[harmonic transition-state theory on RPBE//rev-vdW-DF2] *C₂H₄ → *CH₂CH + *H over Rh(100): log10(kf/s⁻¹) at 200 °C = 8.0, log10(kf/s⁻¹) at 300 °C = 8.8, log10(kf/s⁻¹) at 400 °C = 9.3, log10 of the reverse reaction rate per site in s⁻¹ at unit coverages and 300 °C = 8.0, log10 of the reactive sticking coefficient at 300 °C = -1.9
[harmonic transition-state theory on r2SCAN+rVV10//rev-vdW-DF2] CH₃C* → CH₃* + C* on Al-terminated Ni₂Al₃(10-11) (remark: the same calculation in rev-vdW-DF2 missed its lab check on barriers): log10(kf/s⁻¹) at 200 °C = -5.3, log10(kf/s⁻¹) at 300 °C = -2.1, log10(kf/s⁻¹) at 400 °C = 0.1, log10 of the reverse reaction rate per site in s⁻¹ at unit coverages and 300 °C = -4.0
[harmonic transition-state theory on r2SCAN+rVV10//rev-vdW-DF2] the reaction CH3N* → CH3* + N* on Mo/Si-terminated tetragonal MoSi2(110) (remark: the same calculation in rev-vdW-DF2 missed its lab check on barriers): log10(kf/s⁻¹) at 200 °C = -3.6, log10(kf/s⁻¹) at 300 °C = -0.7, log10(kf/s⁻¹) at 400 °C = 1.3, log10 of the reverse reaction rate per site in s⁻¹ at unit coverages and 300 °C = -1.8
[harmonic transition-state theory on rev-vdW-DF2] reaction Ir(CH2CHCH2)(CH2CCH2)* → Ir(CH2CHCH2)* + CH2CCH2* on Si-terminated IrSi(011) (axes b < a < c) precovered with 15.3 Si per nm², 1.57 nm² cell (remark: this method missed its lab check on clean surfaces' barriers; the surface itself rearranges; the saddle has no imaginary mode on a rigid slab; the layer is metastable; the saddle is mainly another motion than the bond's breaking): log10(kf/s⁻¹) at 200 °C = 1.8, log10(kf/s⁻¹) at 300 °C = 3.8, log10(kf/s⁻¹) at 400 °C = 5.1
[harmonic transition-state theory on RPBE//rev-vdW-DF2] reaction Ir(cod)(Cp)* + H* → Ir(cod)* + CpH* on Ir(100), cod: 1,5-cyclooctadiene (remark: the path may rise further; only an estimate, as no saddle converged): lg(kf/s⁻¹) at 200 °C, site-normalised, unit coverages = 8.6, lg(kf/s⁻¹) at 300 °C, site-normalised, unit coverages = 9.2, lg(kf/s⁻¹) at 400 °C, site-normalised, unit coverages = 9.7, log10 of the reverse reaction rate per site in s⁻¹ at unit coverages and 300 °C = -12.1
[harmonic transition-state theory on optB88-vdW//rev-vdW-DF2] reaction Ru(CH2CHCH2)2(cod)* + O* → Ru(CH2CHCH2)2* + cyclo[CH(O)CH2CH2CHCHCH2CH2CH]* on Ru(0001) precovered with 7.5 O per nm², 1.59 nm² cell, cod: 1,5-cyclooctadiene (remark: the same calculation in rev-vdW-DF2 missed its lab check on clean surfaces' barriers; only an estimate, as no saddle converged; may be too fast, as any rise to the separated fragments isn't counted): lg(kf/s⁻¹) at 200 °C, site-normalised, unit coverages = -22.5, lg(kf/s⁻¹) at 300 °C, site-normalised, unit coverages = -16.0, lg(kf/s⁻¹) at 400 °C, site-normalised, unit coverages = -11.4
[harmonic transition-state theory on optB88-vdW//rev-vdW-DF2] dissociation of adsorbed SiH₃CH₃ into adsorbed CH₃ and SiH₃ on the Si-terminated (111) surface of C54 TiSi₂ carrying 10.3 Cl atoms per nm², 1.36 nm² cell (remark: the same calculation in rev-vdW-DF2 missed its lab check on clean surfaces' barriers; the surface itself rearranges; the layer rearranges into a lower form than its reference; the layer has a lower arrangement that the search missed; the barrier may be too high, as the path starts above the reactants' lowest state; counts from the reactant's rearranged layer; the top may be too high, as its layer is in a higher form than the reactant's; may include a further rebuilding of the surface): log10(kf/s⁻¹) at 200 °C = -22.0, log10(kf/s⁻¹) at 300 °C = -16.4, log10(kf/s⁻¹) at 400 °C = -12.4
[harmonic transition-state theory on RPBE//rev-vdW-DF2] the reaction RuH(PF3)4* → Ru(PF3)4* + H* on Al/Ru-terminated RuAl(110) (remark: the barrier may be too low, as DFT didn't follow the whole path): log10(kf/s⁻¹) at 200 °C = 10.6, log10(kf/s⁻¹) at 300 °C = 11.0, log10(kf/s⁻¹) at 400 °C = 11.3, log10 of the reverse reaction rate per site in s⁻¹ at unit coverages and 300 °C = 6.8
[harmonic transition-state theory on r2SCAN+rVV10//rev-vdW-DF2] CH₃CCH* → CH₂CCH* + H* on Al/Cu-terminated θ-CuAl₂(101) (remark: the same calculation in rev-vdW-DF2 missed its lab check on barriers): log10(kf/s⁻¹) at 200 °C = -2.3, log10(kf/s⁻¹) at 300 °C = 0.4, log10(kf/s⁻¹) at 400 °C = 2.3, log10 of the reverse reaction rate per site in s⁻¹ at unit coverages and 300 °C = 2.1, log10 of the reactive sticking coefficient at 300 °C = 0.0
[harmonic transition-state theory on rev-vdW-DF2] AlH(CH₃)Cl_ads → Al(CH₃)Cl_ads + H_ads on aluminum-terminated NiAl(100) (remark: this method missed its lab check on barriers): log10(kf/s⁻¹) at 200 °C = 9.3, log10(kf/s⁻¹) at 300 °C = 10.0, log10(kf/s⁻¹) at 400 °C = 10.4, log10 of the reverse reaction rate per site in s⁻¹ at unit coverages and 300 °C = 9.5, log10 of the reactive sticking coefficient at 300 °C = 0.0
[harmonic transition-state theory on r2SCAN+rVV10//rev-vdW-DF2] NH₃* → NH₂* + H* on Al/Co-terminated CoAl(110) with 6.6 preadsorbed AlCl per nm², 0.91 nm² cell (remark: the same calculation in rev-vdW-DF2 missed its lab check on clean surfaces' barriers; the slab's lower magnetic state isn't used): log10(kf/s⁻¹) at 200 °C = 2.9, log10(kf/s⁻¹) at 300 °C = 4.5, log10(kf/s⁻¹) at 400 °C = 5.7, log10 of the reverse reaction rate per site in s⁻¹ at unit coverages and 300 °C = 1.2
[harmonic transition-state theory on RPBE//rev-vdW-DF2] surface reaction CHCNH₂* → CHCNH* + H* over η2-CuAl(001) (Al/Cu termination, b < c < a setting): log10(kf/s⁻¹) at 200 °C = -3.2, log10(kf/s⁻¹) at 300 °C = -0.4, log10(kf/s⁻¹) at 400 °C = 1.6, log10 of the reverse reaction rate per site in s⁻¹ at unit coverages and 300 °C = -0.8, log10 of the reactive sticking coefficient at 300 °C = -2.0
[harmonic transition-state theory on r2SCAN+rVV10//rev-vdW-DF2] the reaction MoBr4* + Si* → MoBr3* + SiBr* on Mo(110) precovered with 10.7 Si per nm², 1.12 nm² cell (remark: the same calculation in rev-vdW-DF2 missed its lab check on clean surfaces' barriers; an adsorbed state may be short-lived; may be too fast, as any rise to the separated fragments isn't counted): lg(kf/s⁻¹) at 200 °C, site-normalised, unit coverages = 8.5, lg(kf/s⁻¹) at 300 °C, site-normalised, unit coverages = 9.2, lg(kf/s⁻¹) at 400 °C, site-normalised, unit coverages = 9.6
[harmonic transition-state theory on RPBE//rev-vdW-DF2] carbon-depositing step CNH₂* → NH₂* + C* on mixed cobalt/silicon-terminated CoSi₂(110): log10(kf/s⁻¹) at 200 °C = -3.7, log10(kf/s⁻¹) at 300 °C = -0.9, log10(kf/s⁻¹) at 400 °C = 1.1, log10 of the reverse reaction rate per site in s⁻¹ at unit coverages and 300 °C = -2.5
[harmonic transition-state theory on rev-vdW-DF2] *Ni(CO)₄ decomposition to *Ni(CO)₃ + *CO over the Si-terminated (111) facet of NiSi₂ already covered by 5.2 H adatoms per nm², 1.15 nm² cell (remark: this method missed its lab check on clean surfaces' barriers; an adsorbed state may be short-lived; may be too fast, as any rise to the separated fragments isn't counted): log10(kf/s⁻¹) at 200 °C = 8.0, log10(kf/s⁻¹) at 300 °C = 8.7, log10(kf/s⁻¹) at 400 °C = 9.1
[harmonic transition-state theory on RPBE//rev-vdW-DF2] reaction W(CH3)6* → W(CH3)5* + CH3* on Si-terminated tetragonal WSi2(112) precovered with 4.8 CH3 per nm², 1.24 nm² cell (remark: the layer rearranges into a higher form than its reference, and a lower one may exist; may be too fast, as any rise to the separated fragments isn't counted; the reactant is unbound in this method, so this means little): log10(kf/s⁻¹) at 200 °C = -8.6, log10(kf/s⁻¹) at 300 °C = -4.9, log10(kf/s⁻¹) at 400 °C = -2.4
[harmonic transition-state theory on r2SCAN+rVV10//rev-vdW-DF2] the reaction Hf(N(CH3)2)3Cp(NH)* → Hf(N(CH3)2)2Cp(NH)* + N(CH3)2* on Hf/N-terminated HfN(100) (remark: the same calculation in rev-vdW-DF2 missed its lab check on barriers): log10(kf/s⁻¹) at 200 °C = 7.9, log10(kf/s⁻¹) at 300 °C = 8.8, log10(kf/s⁻¹) at 400 °C = 9.5, log10 of the reverse reaction rate per site in s⁻¹ at unit coverages and 300 °C = 3.6
[harmonic transition-state theory on rev-vdW-DF2] surface decomposition of SiFI₂* to SiI₂* + F* on the Si termination of Mo₅Si₃(110) (remark: this method missed its lab check on barriers): log10(kf/s⁻¹) at 200 °C = 4.2, log10(kf/s⁻¹) at 300 °C = 5.7, log10(kf/s⁻¹) at 400 °C = 6.7, log10 of the reverse reaction rate per site in s⁻¹ at unit coverages and 300 °C = 5.9
[harmonic transition-state theory on r2SCAN+rVV10//rev-vdW-DF2] reaction Ni(CH2CHCH2)(Cp)* → Ni(cyclo[CCHCHCHCH])(CH2CHCH2)* + H* on Ni-terminated δ-Ni2Si(100) (axes b < a < c) precovered with 4.8 I per nm², 1.05 nm² cell (remark: the same calculation in rev-vdW-DF2 missed its lab check on clean surfaces' barriers; the layer rearranges into a higher form than its reference, and a lower one may exist; may be too fast, as any rise to the separated fragments isn't counted): log10(kf/s⁻¹) at 200 °C = -1.1, log10(kf/s⁻¹) at 300 °C = 1.1, log10(kf/s⁻¹) at 400 °C = 2.7, log10 γ (reaction probability per gas-phase collision with the surface, no blocking by the layer, 300 °C) = -8.4
[harmonic transition-state theory on r2SCAN+rVV10//rev-vdW-DF2] SiH₄(ads) → SiH₃(ads) + H(ads) on Si-terminated PtSi(011), axes b < a < c, at an Pt precoverage of 17.7 nm⁻², 1.58 nm² cell (remark: the same calculation in rev-vdW-DF2 missed its lab check on clean surfaces' barriers; an adsorbed state may be short-lived; it may split as it lands; the saddle has no imaginary mode on a rigid slab): log10(kf/s⁻¹) at 200 °C = 11.4, log10(kf/s⁻¹) at 300 °C = 11.5, log10(kf/s⁻¹) at 400 °C = 11.5
[harmonic transition-state theory on rev-vdW-DF2] Ni(CH₂CHCH₂)* → Ni* + CH₂CHCH₂* on the Ni(111) surface (remark: this method missed its lab check on barriers): log10(kf/s⁻¹) at 200 °C = 7.8, log10(kf/s⁻¹) at 300 °C = 8.5, log10(kf/s⁻¹) at 400 °C = 9.0, log10 of the reverse reaction rate per site in s⁻¹ at unit coverages and 300 °C = 9.8
[harmonic transition-state theory on RPBE//rev-vdW-DF2] H loss from SiH₃N(CH₃)₂* to give SiH₂N(CH₃)₂* and H* on the Si-terminated (110) facet of Mo₃Si already carrying 5.9 I adatoms per nm², 1.35 nm² cell (remark: the layer rearranges into a higher form than its reference, and a lower one may exist; getting through the layer probably has a higher barrier; may be too fast, as any rise to the separated fragments isn't counted; the reactant is unbound in this method, so this means little): log10(kf/s⁻¹) at 200 °C = -14.2, log10(kf/s⁻¹) at 300 °C = -10.2, log10(kf/s⁻¹) at 400 °C = -7.4
[harmonic transition-state theory on r2SCAN+rVV10//rev-vdW-DF2] dissociation of adsorbed Al(CH₃)₂Cl into adsorbed Al(CH₃)₂ and Cl on Al/Sc-terminated Al₃Sc(111) with 5.2 preadsorbed I atoms per nm², 1.16 nm² cell (remark: the same calculation in rev-vdW-DF2 missed its lab check on clean surfaces' barriers; the layer rearranges into a higher form than its reference, and a lower one may exist; the saddle has no imaginary mode on a rigid slab; may be too fast, as any rise to the separated fragments isn't counted): log10(kf/s⁻¹) at 200 °C = 7.4, log10(kf/s⁻¹) at 300 °C = 8.2, log10(kf/s⁻¹) at 400 °C = 8.8
[harmonic transition-state theory on RPBE//rev-vdW-DF2] adsorbed Si₃H₈ splitting into adsorbed SiH₃SiH₂ and adsorbed SiH₃ on the Si-terminated (10-12) facet of TaSi₂, precovered with 3.9 N(CH₃)₂ nm⁻², 1.53 nm² cell (remark: an adsorbed state may be short-lived; it may split as it lands; the surface itself rearranges; the layer rearranges into a higher form than its reference, and a lower one may exist; only an estimate, as no saddle converged; the reactant is unbound in this method, so this means little): log10(kf/s⁻¹) at 200 °C = -13.1, log10(kf/s⁻¹) at 300 °C = -9.2, log10(kf/s⁻¹) at 400 °C = -6.4
[harmonic transition-state theory on RPBE//rev-vdW-DF2] the reaction H2* + Cl* → HCl* + H* on Al/Ir-terminated IrAl(110) precovered with 7.8 Cl per nm², 1.02 nm² cell (remark: the layer rearranges into a higher form than its reference, and a lower one may exist): lg(kf/s⁻¹) at 200 °C, site-normalised, unit coverages = -3.5, lg(kf/s⁻¹) at 300 °C, site-normalised, unit coverages = -1.4, lg(kf/s⁻¹) at 400 °C, site-normalised, unit coverages = 0.1, log10 of the reverse reaction rate per site in s⁻¹ at unit coverages and 300 °C = -7.6
[harmonic transition-state theory on rev-vdW-DF2] *CH₂C(O)CHC(O)O → *CH₂C(O)CHCO + *O over Pt(111) (remark: this method missed its lab check on barriers): log10(kf/s⁻¹) at 200 °C = 0.3, log10(kf/s⁻¹) at 300 °C = 2.5, log10(kf/s⁻¹) at 400 °C = 4.1, log10 of the reverse reaction rate per site in s⁻¹ at unit coverages and 300 °C = 3.8
[harmonic transition-state theory on optB88-vdW//rev-vdW-DF2] SiHCl₃* → SiHCl₂* + Cl* on Ni/Si-terminated NiSi(111) with 1.9 Me-amd per nm², 1.54 nm² cell, Me-amd: N,N'-dimethylacetamidinate (remark: the same calculation in rev-vdW-DF2 missed its lab check on clean surfaces' barriers; the layer rearranges into a higher form than its reference, and a lower one may exist; the search may have missed a lower arrangement of the layer; the path may rise further; only an estimate, as no saddle converged): log10(kf/s⁻¹) at 200 °C = 3.0, log10(kf/s⁻¹) at 300 °C = 4.5, log10(kf/s⁻¹) at 400 °C = 5.6, log10 of the reverse reaction rate per site in s⁻¹ at unit coverages and 300 °C = -5.1, log10 γ (reaction probability per gas-phase collision with the surface, no blocking by the layer, 300 °C) = -4.9
[harmonic transition-state theory on r2SCAN+rVV10//rev-vdW-DF2] reaction Sc(Me-amd)Cp2* → Sc(cyclo[CCHCHCHCH])(Me-amd)(Cp)* + H* on Sc/Si-terminated ScSi(010) (axes c < a < b), Me-amd: N,N'-dimethylacetamidinate (remark: the same calculation in rev-vdW-DF2 missed its lab check on barriers; an adsorbate's ring lies on the surface, and has nearly left its metal): log10(kf/s⁻¹) at 200 °C = 4.4, log10(kf/s⁻¹) at 300 °C = 6.0, log10(kf/s⁻¹) at 400 °C = 7.1, log10 of the reverse reaction rate per site in s⁻¹ at unit coverages and 300 °C = 1.9
[harmonic transition-state theory on RPBE//rev-vdW-DF2] *CHCCH₂O → *CHCCHO + *H over Co(0001): log10(kf/s⁻¹) at 200 °C = 7.9, log10(kf/s⁻¹) at 300 °C = 8.8, log10(kf/s⁻¹) at 400 °C = 9.5, log10 of the reverse reaction rate per site in s⁻¹ at unit coverages and 300 °C = 7.2
[harmonic transition-state theory on RPBE//rev-vdW-DF2] surface step SiH₃N(CH₃)₂* → SiH₂N(CH₃)₂* + H* on the Si-terminated (011) facet of MnP-structured RhSi (axis convention b < a < c) at 12.6 Si/nm² precoverage, 1.58 nm² cell (remark: the search may have missed a lower arrangement of the layer; may be too fast, as any rise to the separated fragments isn't counted; the reactant is unbound in this method, so this means little): log10(kf/s⁻¹) at 200 °C = 7.6, log10(kf/s⁻¹) at 300 °C = 8.3, log10(kf/s⁻¹) at 400 °C = 8.9
[harmonic transition-state theory on RPBE//rev-vdW-DF2] Zr(CH₃)I₃* → ZrI₃* + CH₃* on aluminum-terminated D0₂₃-phase ZrAl₃(110): log10(kf/s⁻¹) at 200 °C = 8.1, log10(kf/s⁻¹) at 300 °C = 9.0, log10(kf/s⁻¹) at 400 °C = 9.7, log10 of the reverse reaction rate per site in s⁻¹ at unit coverages and 300 °C = 7.8
[harmonic transition-state theory on r2SCAN+rVV10//rev-vdW-DF2] the reaction SiI* + H* → HI* + Si* on Si-terminated HfSi(210) (axes b < c < a) (remark: the same calculation in rev-vdW-DF2 missed its lab check on barriers; the path's real top is probably higher; only an estimate, as no saddle converged): lg(kf/s⁻¹) at 200 °C, site-normalised, unit coverages = 1.2, lg(kf/s⁻¹) at 300 °C, site-normalised, unit coverages = 3.3, lg(kf/s⁻¹) at 400 °C, site-normalised, unit coverages = 4.8, log10 of the reverse reaction rate per site in s⁻¹ at unit coverages and 300 °C = 10.8